DFT results

Formula & Space group & Case & Method & Conduction band minimum below the vacuum level [eV] \\
\hline
Sr2HfTe4 (010) & Pbam, #55 & 13.1 Å slab & PBEsol & 3.82 \\